Simulation summary

## Fe₂Si (space group P3̄m1)
r2SCAN results
Fe c-axis RMS displacement at 298 K: 0.054 angstrom
rms displacement of Fe perpendicular to c at 298 K: 0.055 angstrom
Si c-axis RMS displacement at 298 K: 0.061 angstrom
rms displacement of Si perpendicular to c at 298 K: 0.060 angstrom

## grumiplucite (Bi₂HgS₄) (space group C2/m)
r2SCAN+rVV10 results
rms displacement u_rms of S along [100] at T = 298 K: 0.111 angstrom
√⟨u_b²⟩ of S at 298 K: 0.108 angstrom
S c-axis RMS displacement at 298 K: 0.114 angstrom

## RbNaS (space group P4/nmm)
r2SCAN+rVV10 results
Rb c-axis RMS displacement at 298 K: 0.144 angstrom
rms displacement of Rb perpendicular to c at 298 K: 0.152 angstrom
Na c-axis RMS displacement at 298 K: 0.140 angstrom
rms displacement of Na perpendicular to c at 298 K: 0.128 angstrom
S c-axis RMS displacement at 298 K: 0.126 angstrom
rms displacement of S perpendicular to c at 298 K: 0.118 angstrom

## Ba₂NiN₂ (space group I4/mmm)
r2SCAN results
Ba c-axis RMS displacement at 298 K: 0.097 angstrom
rms displacement of Ba perpendicular to c at 298 K: 0.096 angstrom
Ni c-axis RMS displacement at 298 K: 0.093 angstrom
rms displacement of Ni perpendicular to c at 298 K: 0.092 angstrom
N c-axis RMS displacement at 298 K: 0.099 angstrom
rms displacement of N perpendicular to c at 298 K: 0.119 angstrom

## NiFeS₄ (space group P2₁/c)
r2SCAN results
rms displacement u_rms of S along [100] at T = 298 K: 0.062 angstrom
√⟨u_b²⟩ of S at 298 K: 0.062 angstrom
S c-axis RMS displacement at 298 K: 0.062 angstrom

## DyPt₃B (space group P4mm)
r2SCAN results
Dy c-axis RMS displacement at 298 K: 0.107 angstrom
rms displacement of Dy perpendicular to c at 298 K: 0.077 angstrom
Pt c-axis RMS displacement at 298 K: 0.078 angstrom
rms displacement of Pt perpendicular to c at 298 K: 0.068 angstrom
B c-axis RMS displacement at 298 K: 0.083 angstrom
rms displacement of B perpendicular to c at 298 K: 0.087 angstrom

## K₅Hf₂F₁₃ (space group C2/m)
r2SCAN results
rms displacement u_rms of K along [100] at T = 298 K: 0.138 angstrom
√⟨u_b²⟩ of K at 298 K: 0.124 angstrom
K c-axis RMS displacement at 298 K: 0.130 angstrom
rms displacement u_rms of Hf along [100] at T = 298 K: 0.100 angstrom
√⟨u_b²⟩ of Hf at 298 K: 0.097 angstrom
Hf c-axis RMS displacement at 298 K: 0.093 angstrom

## 1T-PtS2 (space group P-3m1)
r2SCAN+rVV10 results
Pt c-axis RMS displacement at 298 K: 0.111 angstrom
rms displacement of Pt perpendicular to c at 298 K: 0.060 angstrom
S c-axis RMS displacement at 298 K: 0.112 angstrom
rms displacement of S perpendicular to c at 298 K: 0.077 angstrom

## Ba4Ga2Te2S5 (space group P4/mbm)
r2SCAN+rVV10 results
S c-axis RMS displacement at 298 K: 0.102 angstrom
rms displacement of S perpendicular to c at 298 K: 0.107 angstrom

## La₂OSe₂ (space group P2₁/c)
r2SCAN results
rms displacement u_rms of La along [100] at T = 298 K: 0.084 angstrom
√⟨u_b²⟩ of La at 298 K: 0.086 angstrom
La c-axis RMS displacement at 298 K: 0.084 angstrom
rms displacement u_rms of O along [100] at T = 298 K: 0.093 angstrom
√⟨u_b²⟩ of O at 298 K: 0.095 angstrom
O c-axis RMS displacement at 298 K: 0.094 angstrom

## NbNiB (space group Cmcm)
r2SCAN results
rms displacement u_rms of B along [100] at T = 298 K: 0.062 angstrom
√⟨u_b²⟩ of B at 298 K: 0.065 angstrom
B c-axis RMS displacement at 298 K: 0.057 angstrom

## BaCaSbF₇ (space group P2₁/c)
r2SCAN results
rms displacement u_rms of Ba along [100] at T = 298 K: 0.126 angstrom
√⟨u_b²⟩ of Ba at 298 K: 0.118 angstrom
Ba c-axis RMS displacement at 298 K: 0.125 angstrom
rms displacement u_rms of Ca along [100] at T = 298 K: 0.112 angstrom
√⟨u_b²⟩ of Ca at 298 K: 0.112 angstrom
Ca c-axis RMS displacement at 298 K: 0.111 angstrom